r2SCAN meta-GGA run on Al3Sc [Pm-3m], L12 structure, under a constant hydrostatic pressure of 4 GPa, in tension along [100], other stresses relaxed, stress and strain counted from the hydrostatic state finished: distance between the Al-Al neighbours that the load stretches most (at 0% tensile strain) = 2.850 Å, distance between the Al-Al neighbours that the load stretches most (at 1% tensile strain) = 2.861 Å, distance between the Al-Al neighbours that the load stretches most (at 2.5% tensile strain) = 2.880 Å, distance between the Al-Al neighbours that the load stretches most (at 5% tensile strain) = 2.911 Å, distance between the Al-Al neighbours that the load stretches most (at 7.5% tensile strain) = 2.943 Å, distance between the Al-Al neighbours that the load stretches most (at 10% tensile strain) = 2.976 Å